First-principles data

Formula  Space group  Case  Functional  Remark  Result  experimental value
rubidium bismuth oxide RbBiO3  Pm-3m, cubic  -  r2SCAN+rVV10  -  unscreened plasma frequency along a 2.49 eV; b-axis plasma frequency 2.49 eV; plasma frequency ωp along c 2.49 eV; free-carrier plasma frequency along the direction where it is highest 2.49 eV  -
Au3SbS3  R3c, rhombohedral  temperature: 600, bands: hse06, carriers: electrons, doping: 19  perturbation theory (r2SCAN)  -  ε_inf specified in the AMSET settings 10.9  -
chromium zirconium vanadium oxide CrZrV2O6  R3, rhombohedral  temperature: 300  r²SCAN  without scattering by spins  κL along the highest-κ direction at room temperature (r2SCAN, BTE) 15.95 W/mK; mean κ_lat at room temperature with no phonon–isotope scattering (r2SCAN phonon BTE) 15.87 W/mK; r2SCAN-BTE κl ∥ a at room temperature 15.56 W/mK; phonon thermal conductivity along b at room temperature from r²SCAN Boltzmann transport calculations 15.56 W/mK; phonon thermal conductivity along the c axis at room temperature from r2SCAN Boltzmann transport calculations 15.95 W/mK  -
terbium indium fluoride TbIn3F6  R3, rhombohedral  -  r²SCAN  -  G 4 GPa; Young's modulus E 9 GPa  -
tungsten oxide tetrafluoride (WOF4)  I4/m, tetragonal  -  r2SCAN+U+rVV10  -  net magnetization 0.0 μB/atom  -
ordered MoSe1.5S0.5  P-6m2, hexagonal  -  HSE06  -  computed band-gap energy 0.7 eV  -
zinc tin oxide ZnSnO2  Pnnm, orthorhombic  -  TASK  -  computed TASK band gap indirectness (E_dir − Eg) 0.30 eV  -
w-boron arsenide  -  temperature: 300  Boltzmann equation in r2SCAN  -  average lattice thermal conductivity at room temperature (r2SCAN) 1073.3 W/mK; κ_lat along the lowest-conductivity axis (T = 300 K, BTE, r²SCAN) 883.56 W/mK; κL anisotropy (max/min) at room temperature from the r²SCAN phonon BTE 1.32; mean relative phonon linewidth at room temperature (BTE, r2SCAN) 0.03 %; wave-like tunneling fraction of the lattice thermal conductivity at room temperature from the Boltzmann transport equation with r2SCAN 0.00 %  BAs (zincblende, F-43m): thermal conductivity 1160 W/(m K) (single crystal, 298 K, natural boron, highest of many spots, time-domain thermoreflectance)
hafnium beryllium germanide HfBeGe  P-6m2, hexagonal  (11-21)-oriented surface  PBEsol  -  electron work function 4.1 eV  -
rock-salt neodymium monotelluride  -  -  the free ion's multiplets  -  μ_eff (free f ion, 300 K) 3.7 Bohr magnetons  -
Zn3Se2Cl2  P-4m2, tetragonal  -  HSE06  -  V/N 25 Å³ per atom  -
LaOS  Cmce, orthorhombic  temperature: 300  Boltzmann equation in PET-MAD, on a structure that the potential relaxed and DFT didn't  -  off-diagonal share of the lattice thermal conductivity at room temperature in an MLIP-based BTE calculation 2.90 %; four-phonon scattering fraction for heat-carrying phonons at room temperature (BTE, MLIP) 6.0 %; phonon MFP at 50% of cumulative κL at room temperature from the Boltzmann transport equation with an MLIP 54.1 nm; 300 K lattice thermal conductivity (LTC) along a from the Peierls–Boltzmann equation using a machine-learned potential 5.10 W/mK; BTE-calculated LTC along the b axis at room temperature using a machine-learning force field (MLFF) 8.34 W/mK; κph ∥ c (300 K, BTE, ML potential) 8.53 W/mK  -